Calculated properties

Within HSE06 ΔSCF on r2SCAN+rVV10 geometries, a Xe atom (in FXe; bonded to F, and to O of the surface) of reacted XeF2 (split into FHOXe (with OH from the slab, with no bond to the surface) and F (on Si)) on α-cristobalite SiO2(101) with 4.9 Q³ silanols/nm² (adsorbed at a surface density of 0.61 × 10¹⁴ per cm²) (remark: not checked against measurements; other products may be lower; less sure, as electrons probably drifted into a level that the hole pulls down) is found to have a xenon 3d5/2 core-electron binding energy shift (ΔCEBE) from Xe bonded to 2 F in gaseous XeF2 of -1.52 eV.